DFT results

## MgO (Fm-3m), Li on Mg's site, charge 0, spin 1/2, about C4v symmetry, nucleus: Mg with 6 O at 2.06 to 2.14 Å, 2.14 Å from the atom with the most spin, mean of 4 alike
r2SCAN on HSE06 geometries results
remark: HSE06, which gave the structure, may spread the hole too far; the isotropic part lacks core polarization
isotropic ²⁵Mg hyperfine coupling a: 1.85 MHz
axial ²⁵Mg hyperfine coupling b (A∥ = a + 2b): -0.07 MHz

## theta-Al₂O₃, Mg_Al–Si_Al center, charge -1, spin 1/2, on the Al site with 4 O at a mean 1.77 Å and the Al site with 6 O at a mean 1.93 Å, about C1 symmetry, nucleus: Mg with 6 O at 2.00 to 2.13 Å, part of the defect, 3.36 Å from the atom with the most spin
PBEsol on HSE06 geometries results
remark: this charge is never the stable one; the isotropic part lacks core polarization
isotropic ²⁵Mg hyperfine coupling a: -0.40 MHz
axial ²⁵Mg hyperfine coupling b (A∥ = a + 2b): -0.05 MHz